Computed values

formula	space group	functional	300 K nanowire resistivity for a square cross section 8 nm on a side [uOhm cm]
SnLa2SbTe2	P-4m2, No. 115	DFT (PBEsol)	70.8